Crystal & Symmetry & Case & Theory & Remark & Result \\
\hline
dinickel silicide & Pnma, #62 & one excess Ge atom, Si-site kick-out, with the displaced Si kept in the cell & DFT (r2SCAN) & - & Ge Bader charge 0.21 e; Ge site moment, m(Ge) 0 μ_B; defect relaxation volume 21.0 Å^3; d_min(Ge-Ni) 2.32 angstrom; d_min(Ge-Si) 2.73 angstrom \\
α-Al2O3 & R-3c & Pt migration by the interstitial mechanism, path: the lowest for long-range travel, charge 0 & DFT (r2SCAN) & depends on the cell's size; a rival form or path lies close; not checked against measurements & activation volume for migration (positive when the barrier increases with pressure) -0.7 Å^3; biaxial strain sensitivity of the activation energy for migration, (001) plane, tension positive -41 meV/%; lowest (signed) strain coefficient of the migration energy among orientations, under uniaxial tension along [100] -60 meV/%; maximum strain derivative of the migration barrier over orientations, uniaxial stress along [100] (tensile strain positive) 22 meV/% \\
magnesium replacing one tantalum atom 3.7 Å below the nitrogen-terminated (10-11) face of ε-phase TaN & - & - & BEEF-vdW on rescaled rev-vdW-DF2 geometries & the same calculation in rev-vdW-DF2 missed its lab check on pure metals & substitution energy of Mg for Ta relative to bulk Mg and bulk Ta 1.08 eV \\
interstitial O in amorphous In-Ga-Zn oxide (In:Ga:Zn = 2:3:1) & - & at a site where it rests at charge 0 as a peroxide ion, with O bonded to Ga at 1.90 Å, In at 2.16 Å, and O bonded to Ga at 1.94 Å, Zn at 2.18 Å, Fermi level at the conduction band minimum, against ½O2 & DFT (r2SCAN) & a learned potential made the glass; not checked against measurements, and a related check on crystals missed; one site in one model; includes a lasting rearrangement of the glass & defect formation energy E^f[X^q] for q = -2 -1.76 eV \\
Ge-for-Ga substitution at a Ga dangling bond with three N back-bonds near the interface of Si3N4 on polar GaN surfaces & - & 0.6 Å deep in GaN, interface 1, Ga-face (0001) GaN/Si3N4 & hybrid DFT (HSE06) & one site in one model & net spin polarization N↑ − N↓ in charge state +2 0.00 μ_B; shortest bond distance from the Ge atom, to a neighbouring N, charge state +2 1.808 angstrom; q_IAO(Ge), charge state +2 1.29 e \\
nickel monoaluminide & Pm-3m, #221 & [210] tensile deformation with full transverse and shear relaxation & DFT (r2SCAN) & - & ε_trans along [001] at ε_axial = +1% -0.6 %; ε_trans along [001] at ε_axial = +2.5% -1.3 %; ε_trans along [001] at ε_axial = +5% -2.4 %; ε_trans along [001] at ε_axial = +7.5% -3.5 %; ε_trans along [001] at ε_axial = +10% -4.6 %; ε_trans along [001] at ε_axial = +12.5% -5.6 % \\
amorphous gallium zinc oxide with an atomic Ga:Zn ratio of 1:1 & - & O atom (bonded to 2 Ga and 2 Zn; to 2 Ga and 1 Zn without the defect; 2.68 Å from the defect) at an O vacancy holding two H (charge +2; as one H on metal and a hydroxyl; the missing O was bonded to 2 Ga and 1 Zn; nearest metals Zn at 1.7 Å, Ga at 1.8 Å, Ga at 3.0 Å, Ga at 3.1 Å and Ga at 3.6 Å) & HSE06 on r²SCAN geometries & such values missed their lab check; a learned potential made the glass; includes a lasting rearrangement of the glass & nuclear quadrupole coupling constant C_Q of ¹⁷O 2.65 MHz \\
freestanding (100)-oriented rutile SnO2 (P42/mnm) film 6 cation layers thick & - & 2×1 lateral cell, per face 1 × 3 O taken out and 1 × 2 N put in their place, per 30 Å² cell & r²SCAN+rVV10 & not checked against measurements & magnitude of the lateral cation–anion polar displacement at the film's mid-thickness 0.034 angstrom; size of the out-of-plane polar shift between the cation and anion sublattices in the middle of the film 0.000 angstrom \\
clean (111) surface of palladium & - & adsorbed product of the step SiH4 → SiH3* + H*, θ = 0.95 nm⁻² & r²SCAN on r²SCAN+rVV10 geometries & the product may have lower forms & work function after adsorption 5.04 eV \\
O vacancy near the interface of nitrided SiO2 on 4H-SiC(11-20) & - & d = 0.6 Å from interface 1 into a-SiO2, local coordination 2 × Si & hybrid DFT (HSE06) & one site in one model & net spin polarization N↑ − N↓ in charge state 0 0.00 μ_B; R_min(Si-Si) across the vacancy (charge 0) 2.55 angstrom \\
a-InGaZnO (In:Ga:Zn = 1:1:2) & - & O atom (neighbours Zn at 1.89 Å (which has 4 O), Zn at 1.91 Å (4 O), In at 2.13 Å (6 O)), sample 8, generated by quenching, no defect introduced, smeared by 1 eV, energy axis anchored to the peak position measured for ZnO & LAK with a full core hole on r²SCAN geometries & such values missed their lab check; a learned potential made the glass & leading-edge position of the O K-edge XAS at σ_abs = 0.25 Mb 531.78 eV; normalized first moment of the O K-edge XAS spectrum over 528–548 eV 538.22 eV; oxygen K-edge absorption peak energy (1st of 2 peaks) 533.6 eV; position of the 2nd of 2 oxygen K-edge absorption peaks 537.0 eV \\
uncoated beta-Ga2O3(010) & - & ordered monolayer of the phosphonic acid C8H19O3P (R-PO(OH)2 → RPO3H* + H*, R = octyl, H* on a surface anion), packing density 2.91 molecules/nm², 2 per supercell & rev-vdW-DF2 & this kind of calculation missed its lab check; such tilts were far too large; protons moved, so the layer isn't quite the equation's product; includes a rearrangement of the surface & mean θ_tilt (tail axis to surface normal) 57.5 ° \\
amorphous gallium zinc oxide with an atomic Ga:Zn ratio of 1:2 & - & Zn atom (bonded to 4 O at 1.90 to 2.09 Å), defect-free quenched configuration #7 & r²SCAN with semicore states & such values missed their lab check; a learned potential made the glass & nuclear quadrupole coupling constant C_Q of ⁶⁷Zn 38.8 MHz \\
amorphous In-Zn oxide (In:Zn = 5:1) & - & O atom (bonded to 4 In; 3.86 Å from the defect) at interstitial H (charge +1; as a hydroxyl; nearest metals Zn at 2.4 Å, In at 2.6 Å, Zn at 2.7 Å, In at 2.7 Å and In at 2.8 Å) & LAK on r²SCAN geometries & such values missed their lab check; a learned potential made the glass & nuclear quadrupole coupling constant C_Q of ¹⁷O 1.02 MHz \\
4H-SiC & P63mc & Al on Si's site next to a vacancy of C, 4H polytype, charge -2, Cs symmetry, atom: the defect's Al, with 3 C and 1 Si as neighbours & DFT (r2SCAN) & - & maximum eigenvalue of the atom's 3×3 on-site Hessian block (all other atoms frozen) 13.5 eV/Å²; second-largest eigenvalue of the single-atom Hessian (all other atoms frozen) 11.9 eV/Å²; self-force constant along the softest principal axis with the rest of the lattice frozen 8.10 eV/Å² \\
gas-phase oxidative addition Rh(hfac)(CO)2 + N2H4 → Rh(hfac)(NH2)2(CO)2 & - & hfac: hexafluoroacetylacetonate & PW6B95-D3(BJ)//ωB97X-D3(BJ) & the same calculation in ωB97M-V missed its lab check on transition metals' reaction enthalpies; a species has a lower, rearranged form & molar reaction enthalpy ΔrH at T = 298 K 34.7 kJ/mol \\
bare W(110) & - & ordered monolayer of the phosphonic acid C6H2F5O3P (R-PO(OH)2 → RPO3H* + ½ H2, R = pentafluorophenyl), 2.83 molecules per nm², 1 per cell & r²SCAN+rVV10 on rev-vdW-DF2 geometries & this kind of calculation missed its lab check; such changes were mostly too negative & change in work function after coating (Δφ) -1.30 eV \\
Si diffusion in the Rh bulk & - & - & DFT (r2SCAN) & this method missed its lab check & migration energy of the Si–vacancy pair on Rh sites 1.15 eV \\
amorphous In-Ga oxide (In:Ga = 2:1) & - & O atom (neighbours Ga at 1.89 Å (which has 5 O), In at 2.11 Å (5 O), In at 2.27 Å (6 O), In at 2.40 Å (6 O)), defect-free, quenched sample 8, 1 eV broadening, energy scale calibrated to ZnO's measured peak & r²SCAN with half a core hole & not checked against measurements; a learned potential made the glass & O K-edge XAS peak cross-section (1st of 2 peaks) 1.01 Mb; maximum cross-section σ_max of O K-edge absorption peak 2 of 2 0.98 Mb \\
a-InGaZnO (In:Ga:Zn = 3:2:1) & - & Ga atom (bonded to 5 O; 3.58 Å from the defect) at interstitial H (charge -1; as H on metal; nearest metals In at 1.8 Å, Ga at 2.0 Å, Zn at 2.0 Å, Ga at 2.8 Å and Ga at 3.1 Å) & DFT (r2SCAN) & not checked against measurements; a learned potential made the glass; usually not the lowest form at this charge; without the cell's charged background, about 0.2 eV higher per unit of positive charge; with the core hole its sign may differ & initial-state Ga 1s core-level binding energy shift relative to the Ga average in the defect-free film 0.20 eV; initial-state Ga 1s core-level binding energy shift relative to the same atom in the defect-free structure 0.09 eV \\
reaction TiO(CH3CH(CH3)O)3* → TiO(CH3CH(CH3)O)2* + CH3CH(CH3)O* on N/Ti-terminated TiN(100) & - & - & RPBE//rev-vdW-DF2 & this method puts whole depositions too far uphill & reaction energy E_rxn, non-interacting separate adsorbates 0.32 eV \\
vapor-phase protolysis VOCl3 + HN(CH3)2 -> VO(N(CH3)2)Cl2 + HCl & - & - & ωB97X-D3(BJ) & - & newly formed V–N bond distance in product 1 1.77 angstrom; Mayer bond order (MBO) of the newly formed V–N bond in the first product 1.24; Hirshfeld charge of V in the first product 0.45 e; length of the new hydrogen–chlorine bond in the second reaction product 1.28 angstrom; Mayer bond order of the new H-Cl bond in the second product 0.99 \\
wurtzite GaN with P on 2.08% of the anion sites & - & stress-free, Ga48PN47 cell & DFT (r2SCAN) & the same calculation in r2SCAN+rVV10 missed its lab check & ion-clamped dielectric constant perpendicular to c 5.50; high-frequency relative permittivity ε∞ along c 5.67 \\
aqueous conversion of [Ce(H2NSO3)(H2O)8]²⁺ (tricapped trigonal prismatic, doublet, ligand bound by 1 sulfuryl O) to [Ce(H2NSO3)(H2O)7]²⁺ (dodecahedral, doublet, ligand bound by 1 sulfuryl O) & - & balanced by liquid water; ligand, in any protonation state: sulfamate & LC-ωPBE-D3(BJ)/SMD//B3LYP-D4 with no outer waters & not checked against measurements & standard Gibbs energy difference (products − reactants) at 25 °C -4.9 kJ/mol \\
reactant complex for gas-phase abstraction from W(CH3)6 by OH to give W(CH2)(CH3)5 and H2O & - & spin-1/2 state & PW6B95-D3(BJ)//ωB97X-D3(BJ) & not checked against measurements & H(298 K) − ΣH(free reactants, 298 K) -9.3 kJ/mol \\
amorphous-phase GeSe2 & - & one Ne atom, at one cell's bottleneck, in a ring of 11 Ge and 11 Se atoms, centred 2.49 Å from the nearest atom of the undisturbed glass, closest contact Ne to Se 2.75 Å & r²SCAN+rVV10 & not checked against measurements; a learned potential made the glass; the top is approximate, as no saddle converged & permeation barrier (highest point on the lowest-barrier path through the glass, relative to the free gas) 0.26 eV; bottleneck energy of the easiest diffusion path through the glass, relative to the most stable site 0.38 eV; ZPVE contribution to the permeation energy barrier 0.02 eV \\
O vacancy close to the Ge(001)/GeO2 interface & - & 0.6 Å into the amorphous GeO2 from interface 1, total charge 0, reaction: among the atoms of Ge-Ge + NH3, a step that breaks N-H and forms Ge-H & DFT (r2SCAN) & one path at one site in one model; an end point may not be fully relaxed; the path dips below its start; not checked against measurements & ΔEIS vs. neutral site + NH3(g) -0.60 eV \\
reaction Ru(EtCp)2* + H* → Ru(EtCp)* + EtCpH* on Al/Ru-terminated RuAl(110) & - & EtCpH: 1-ethylcyclopentadiene & harmonic transition-state theory on r²SCAN+rVV10//rev-vdW-DF2 & the same calculation in rev-vdW-DF2 missed its lab check on barriers; the path may rise further; only an estimate, as no saddle converged; the slab's lower magnetic state isn't used & log10(kf/s⁻¹) at 200 °C, per site at unit coverages -7.6; log10(kf/s⁻¹) at 300 °C, per site at unit coverages -3.9; log10(kf/s⁻¹) at 400 °C, per site at unit coverages -1.3; log10 of the reverse reaction rate per site in s⁻¹ at unit coverages and 300 °C -15.3 \\
hexagonal lanthanum oxide & - & N incorporated on the O sublattice complexed with Hf incorporated on the La sublattice, charge +1, spin 1/2, on the O site with 6 La at a mean 2.73 Å, about C1 symmetry, nucleus: O with 4 La at 2.36 to 2.48 Å, 4.88 Å from the atom with the most spin & r²SCAN on HSE06 geometries & this charge is never the stable one; in a test radical the isotropic part was over 25% off the all-electron value & ¹⁷O A_iso -5.53 MHz; ¹⁷O dipolar hyperfine coupling T (A∥ = a_iso + 2T) -2.44 MHz \\
the gas-phase protolysis In(CH3O)2(CH3) + CH3OH → In(CH3O)3 + CH4 & - & - & ωB97M-V//ωB97X-D3(BJ) & - & molar reaction enthalpy ΔrH at T = 298 K -20.9 kJ/mol; ΔG_rxn (100 °C, 1 bar) -8.7 kJ/mol; ΔG_rxn (200 °C, 1 bar) -4.7 kJ/mol; ΔG_rxn (300 °C, 1 bar) -0.5 kJ/mol; ΔG_rxn (400 °C, 1 bar) 3.9 kJ/mol \\
nonpolar orthorhombic Pbcn HfO2 co-doped with 3.12 cat.% La and 3.12 cat.% Y and charge-compensated by vacancies on 1.56% of the oxygen sites & - & fully relaxed Hf30LaYO63 supercell, one special quasi-random structure & r²SCAN+rVV10 & - & effective coordination number of O 2.9; average bond length of O 2.084 angstrom \\
a-In-Si-Zn-O (In:Si:Zn = 3:1:2) containing an H_i defect & - & - & HISS & a learned potential made the glass; not checked against measurements; some of its traps are shallow in r2SCAN, and may ionise in a larger cell & std. dev. across sites of the relative energy of OH with two neighboring trapped electrons vs. the hydride (charge -1) 0.44 eV \\